Simulation summary

formula  case  method  remark  result
clean (110) facet of NiAl  ordered monolayer of the carboxylic acid C3H6O2 (R-COOH → RCOO* + ½ H2, R = ethyl), 4.33 molecules/nm², 1 per cell  BEEF-vdW on rev-vdW-DF2 geometries  this kind of calculation missed its lab check; such changes were mostly too negative  change in work function on coating -1.83 eV
bare β-Ga2O3(010)  ordered monolayer of the amine C8H19N (R-NH2 → RNH2*, R = octyl), 4.37 molecules per nm², 3 per cell  rev-vdW-DF2  this kind of calculation missed its lab check; such changes were mostly too negative; includes a rearrangement of the surface  change in work function on coating (the step in the vacuum level, with no band bending) -2.53 eV
bare (111)-oriented platinum surface  ordered monolayer of the alcohol C18H38O (R-OH → RO* + ½ H2, R = octadecyl), 5 molecules/nm², 1 per cell  BEEF-vdW on rev-vdW-DF2 geometries  this kind of calculation missed its lab check; such changes were mostly too negative  change in work function on coating -1.12 eV
bare Ir(111)  ordered monolayer of the carboxylic acid C7HF5O2 (R-COOH → RCOO* + ½ H2, R = pentafluorophenyl), 3.93 molecules per nm², 2 per cell  BEEF-vdW on rev-vdW-DF2 geometries  this kind of calculation missed its lab check; such changes were mostly too negative  change in work function on coating -0.24 eV
bare Ni(111)  ordered monolayer of the alkyne C14H26 (R-C≡CH → RCC* + ½ H2, R = dodecyl), 4.81 molecules per nm², 1 per cell  rev-vdW-DF2  this kind of calculation missed its lab check; such changes were mostly too negative  change in work function on coating -1.51 eV
clean (101̄0) facet of AlN  ordered monolayer of the alcohol C18H38O (R-OH → RO* + H*, R = octadecyl, H* on a surface anion), 2.59 molecules/nm², 2 per cell  optB88-vdW on rev-vdW-DF2 geometries  this kind of calculation missed its lab check; such changes were mostly too negative  change in work function on coating (the step in the vacuum level, with no band bending) -0.25 eV
bare (0001)-oriented cobalt surface  ordered monolayer of the carboxylic acid C12H24O3 (R-COOH → RCOO* + ½ H2, R = 11-hydroxyundecyl), 4.76 molecules/nm², 1 per cell  BEEF-vdW on rev-vdW-DF2 geometries  this kind of calculation missed its lab check; such changes were mostly too negative  change in work function on coating -1.98 eV
unpassivated (110) face of rutile-structured TiO₂  ordered monolayer of the thiol C11H22S (R-SH → RS* + H*, R = undec-10-enyl, H* on a surface anion), 5.23 molecules/nm², 2 per cell  r²SCAN+rVV10 on rev-vdW-DF2 geometries  this kind of calculation missed its lab check; sensitive to the slab's thickness; such changes were mostly too negative; not every molecule is bonded to the surface; protons moved, so the layer isn't quite the equation's product  change in work function on coating (the step in the vacuum level, with no band bending) -0.51 eV